| crystal | space group | theory | calculated electronic band gap [eV] |
|---|---|---|---|
| zinc nickel oxide ZnNi$_3$O$_4$ | P6$_3$/mmc | r2SCAN+U | 2.25 |